Simulation summary

Mobile electrons in Mg6TiO8 [Fm-3m, cubic] was studied in HSE06+SOC, where its Seebeck coefficient at 300 K (doping 1e+18 per cm³) equals -792 μV/K, its Seebeck coefficient at 300 K (doping 1e+19 per cm³) equals -594 μV/K, its Seebeck coefficient at 300 K (doping 1e+20 per cm³) equals -395 μV/K and its Seebeck coefficient at 300 K (doping 1e+21 per cm³) equals -199 μV/K.